{"formula": "fluorinated wurtzite ZnO(10-10), with 11.9 F per nm²", "case": "top Zn atom (originally bonded to 4 F and 1 O) carrying 1 CH3 (the surface has 1 F fewer), 1.34 nm² cell", "xc": "r2SCAN+rVV10", "remark": "the surface is metastable, as it has a lower form", "atomic charge of Zn from Bader analysis [e]": 1.07, "total Bader charge of the ligands [e]": -0.29, "outward shift of the Zn atom [Å]": 1.69, "shortest zinc–surface bond length [Å]": 1.94, "number of remaining Zn–surface bonds": 2}